WC predicts that TiOF2 (P4/mmm) has a calculated direct gap Eg,dir of 2.190 eV.

r2SCAN predicts that InGaN2 (P3m1) has a V/N of 13.6 Å³ per atom.